First-principles data

1. bare Rh(111) surface, surface Rh atom (bonded to 9 Rh, and to Si of the adsorbate; 0.1 Å above the adsorbate-free surface's top heavy atom) beside reacted SiMe2Cl2 (split into C2H6ClSi (on Rh) and Cl (on Rh)), 1.01 nm⁻² coverage: PBEsol ΔSCF on r2SCAN+rVV10 geometries (remark: its lab check passed, but had no case like this; other products may be lower) Rh 3d5/2 core-electron binding energy (CEBE) from EF on a scale anchored to one measured line 307.02 eV, Rh 3d5/2 chemical shift referenced to the substrate's own Rh 3d5/2 line -0.20 eV